Calculations on monoclinic NiPt₂Ru₃ (Cm) with PBEsol yield a minimum optical phonon frequency ω_min at the Γ point (imaginary modes negative) of 102.1 cm-1.

With r²SCAN+rVV10, we obtain for monoclinic Al₂S₃ (C2/m) a calculated largest gap near E_F of 2.102 eV and a calculated E_LUMO − E_HOMO of 2.102 eV. Experiment gives Al2S3 (α, P61) a band gap of 4.1 eV (300 K).

With HSE06, we obtain for a neutral Sn interstitial in triclinic GeSi₃C₃Sn (P1) (32-atom cell) a density of states within about 0.4 eV of the Fermi energy of 0.091 states/eV per atom.

With r²SCAN+D3(BJ)-ATM, we obtain for Ga at the B position (site 2 of 2) in triclinic ZnLiBO₃ (P1̄) (1 in 8) (remark: doubtful: the cell isn't fully relaxed) a ΔE_sub of 2.8 eV.

With HISS, we obtain for the (110) face of orthorhombic Ga₂AsSb (Pmn2₁) (8.1 Å film) an ionization potential of 5.2 eV.

With PBEsol, we obtain for monoclinic CaAsP (Pm) (remark: doubtful: the cells may differ in a second way, such as a distortion that only some of them made, so their differences needn't come from the stated change) a B_0 of 52 GPa.

Calculations on tetragonal Cr₅V₃ (P4/mmm) with HISS yield a calculated VBM–CBM gap of 0.0 eV.

Calculations on tetragonal Ga₈Au₅AgSr₂ (I4mm) with PBEsol yield a ρ of 9.317 g/cm^3, an average nearest-neighbor distance of 2.709 Å, a cell parameter a of 6.153 Å, a c-axis lattice parameter of 17.19 Å, an average distance between Ag and its 5 nearest neighbours of 2.650 Å and an average distance between Au and its 5 nearest neighbours of 2.633 Å.

With LDA, we obtain for Pb at the Sc position in zircon-type VScO₄ (I4₁/amd) (1 in 6) (remark: doubtful) a net μ_spin per cell of 0.407 Bohr magnetons and a largest single-site spin moment (m_max) of 0.173 Bohr magnetons.

With PBEsol, we obtain for monoclinic Sn₃Cu₃ZnSiP₈ (C2) a mean atomic volume of 20 Å3/atom.

With SevenNet-l3i5 (machine-learned potential), we obtain for Zr at the Ti position in monoclinic Ni₂TiTe₃ (P2₁/m) (1 in 4) (remark: doubtful: it includes the strain energy of another functional's geometry) a ΔE_sub of -0.3 eV.

Calculations on a neutral C vacancy (next to 2 Si and 2 Ta) in tetragonal TaSiC₂ (P4̄m2) (32-atom cell, from the pure elements) with HSE06 (remark: doubtful: it includes the strain energy of another functional's geometry) yield a formation enthalpy of 2.1 eV.

Calculations on monoclinic SrMg₂SbBi (Cm) with PET-OMat-S (machine-learned potential) yield a mean atomic volume of 32 Å3/atom.

Calculations on orthorhombic Ag₂Rb₄PAs (Amm2) with MACE-MPA-0 (machine-learned potential) yield an E_form of -0.3 eV atom⁻¹.

Calculations on Br at the Te position (site 2 of 7) in monoclinic Ge₂Sb₄SeTe₇ (Pm) (1 in 14) with rev-vdW-DF2 yield a ΔE_sub of -0.2 eV.

With MACE-MPA-0+D3(BJ) (machine-learned potential), we obtain for monoclinic ScLiNaSbS₄ (P2/m) a B_0 of 53 GPa.

With PBEsol, we obtain for Re substituting for Cu in β-CuCNS (R3m) (1 in 8) a calculated E_LUMO − E_HOMO of 0.468 eV.

With r²SCAN, we obtain for triclinic SnZn₄GeSi₂As₈ (P1) a ρ of 5.032 g/cm^3, an average nearest-neighbor distance of 2.389 Å, a cell parameter a of 6.937 Å, a unit-cell edge length b of 6.944 Å, a c-axis lattice parameter of 8.049 Å and an average distance between Ge and its 4 nearest neighbours of 2.510 Å.

With MVS, we obtain for orthorhombic AlGdO₃ a largest single-site spin moment (m_max) of 6.754 Bohr magnetons. Experimentally, AlGdO3 (Pnma) has an ordered moment of 6.1 μB (for Gd, below 0.83 of the Néel temperature, neutron diffraction).

With BEEF-vdW, we obtain for rhombohedral PbTi₈Si₃N₄ (R3̄m) (remark: doubtful: it includes the strain energy of another functional's geometry) an E_form of -1.0 eV atom⁻¹.

With r²SCAN, we obtain for orthorhombic SnO₂ (Pnma) a cell parameter a of 9.169 Å, a unit-cell edge length b of 3.186 Å and a c-axis lattice parameter of 11.22 Å.

With HSEsol, we obtain for a neutral Ge interstitial in monoclinic AgSr₂Ge₂ (C2/m) (30-atom cell) a density of states within about 0.4 eV of the Fermi energy of 0.265 states/eV per atom.

With PBEsol, we obtain for a neutral Nb vacancy in monoclinic Ti₃NbSi₃Ge (Pm) (32-atom cell) (remark: doubtful: the cell, or its vacuum, may be too small for this result) a mean outward displacement of first-shell atoms from the defect site of -0.103 Å and a maximum host-atom displacement of 0.599 Å.

With r²SCAN, we obtain for orthorhombic Li₃PTe₄ (Pmn2₁) a hole eff. mass (directional harmonic avg.) of 0.924 mₑ, an arithmetic mean of the Voigt and Reuss shear moduli of 7.80 GPa, a modulus of elasticity (Hill average) of 20.82 GPa, a highest Gamma-point phonon wavenumber of the calculated cell of 372.4 cm-1, a Hill-averaged Poisson ratio of 0.335 and a longitudinal sound velocity v_l (polycrystalline) of 2.839 km/s.